We ran PBEsol on a RhFeS4(010) slab [P21/c] (11.0 Å film) and found that its net magnetic moment is 0.05 μB/atom.
We ran BEEF-vdW on a neutral Ag-on-In antisite (site 1 of 2) in Ag12In3Sn [Fmmm] (32-atom cell, from the pure elements) (remark: doubtful: it includes the strain energy of another functional's geometry) and found that its formation energy is -0.13 eV.
We ran PBEsol on a Sn2HfSc3C2(11-20) slab [P3m1] (8.3 Å film) and found that its density of states within about 0.2 eV of the Fermi level is 0.507 states/eV per atom.
When a free-standing 2D crystal of PtSn2TaSe8 [Pm] (2 layers) is calculated with HISS+SOC, the density of states within about 0.2 eV of the Fermi level is 0.168 states/eV per atom.
When a Zr-on-Fe substitution in CuAl2-type FeGe2 (1 in 8) is calculated with HSE06 (remark: doubtful), the net spin moment of the cell is 14.03 μB.
When a neutral Zr vacancy in ZrRh2Cu [Fm-3m] (32-atom cell) is calculated with r²SCAN, the density of states within about 0.4 eV of the Fermi level is 0.735 states/eV per atom.
When the (010) surface of Hf2N [Pnnm] (5.4 Å film) is calculated with HSE06, the work function is 3.62 eV.
We ran PBEsol on a neutral Fe-on-Cr antisite in FeCr3Mn2O8 [R-3m] (28-atom cell) and found that its net spin moment of the cell is 10 μB and its largest spin moment on one atom is 3.687 μB.